DFT results

[PBEsol] InAl3BAs5 (space group R3m, No. 160): formation energy = -0.14 eV/atom
[r²SCAN] WTiO4 (tungsten titanium oxide) (space group Imm2, No. 44): formation energy = -2.45 eV/atom